r²SCAN gives BaFe2P2 (space group I4/mmm) a ΔHf of -0.81 eV/atom.
r2SCAN+U predicts that Cr2B3O8 (space group I212121, No. 24) has a ΔHf of -2.28 eV/atom.
r²SCAN gives BaZn2Sb2 (space group I4/mmm) a ΔHf of -0.62 eV/atom.
HSE06+D3 predicts that CdAsO2Cl (space group P1) has a ΔHf of -1.23 eV/atom.
r²SCAN gives LiNb2O4 (space group P-3m1) a ΔHf of -2.53 eV/atom.
r²SCAN predicts that IrVF6 (space group Fm-3m) has a ΔHf of -2.32 eV/atom.
r²SCAN predicts that Li7ONTe (space group Ima2, No. 46) has a ΔHf of -1.12 eV/atom.
r2SCAN+rVV10 gives IrTeCl (space group C2/m, No. 12) a ΔHf of -0.45 eV/atom.
optB86b-vdW gives TlAcSe2 (space group Fm-3m) a ΔHf of -1.38 eV/atom.
GGA-PBE predicts that BaSr2Bi2 (space group P-3m1, No. 164) has a ΔHf of -0.93 eV/atom.
HSE gives TlPbO2Cl (space group C2/m, No. 12) a ΔHf of -0.91 eV/atom.
r²SCAN predicts that La2MoO6 (space group C2/c, No. 15) has a ΔHf of -2.97 eV/atom.
r²SCAN gives Li2ZnGeSe4 (space group Pc, No. 7) a ΔHf of -0.91 eV/atom.
r²SCAN gives CuMnTe2 (space group Pca21) a ΔHf of -0.29 eV/atom.
r2SCAN+rVV10 gives NaAlP8 (space group C2, No. 5) a ΔHf of -0.13 eV/atom.
r²SCAN gives As2O3 (space group Pnn2, No. 34) a ΔHf of -1.08 eV/atom. In the lab, As4O6 (monoclinic, P21/c) shows a formation enthalpy of -313 kcal/mol (298 K).
r2SCAN+rVV10 gives CsLiAu2S2 (space group Cmme) a ΔHf of -0.83 eV/atom.
r²SCAN gives SrCd2As2 (space group P-3m1) a ΔHf of -0.79 eV/atom.
GGA-PBE gives LiLuO2 (space group I41/amd, No. 141) a ΔHf of -2.91 eV/atom.
r²SCAN predicts that CdClF (space group P31m, No. 157) has a ΔHf of -1.85 eV/atom.
r²SCAN gives Cu4Mg5S7 (space group P-3m1) a ΔHf of -1.09 eV/atom.
r²SCAN gives SrS·2H2O (space group P4mm, No. 99) a ΔHf of -1.38 eV/atom.
r²SCAN gives NbVB3 (space group Cmcm, No. 63) a ΔHf of -0.82 eV/atom.
GGA-PBE gives CaRu2Ge2 (space group Fddd, No. 70) a ΔHf of -0.46 eV/atom.